When ordered Cd0.5Zn0.5Se (space group R3m) is calculated with PW91, the volume is 27 Å³/atom.
When NaH2P3O9 (space group P-1) is calculated with r²SCAN, the volume is 10 Å³/atom.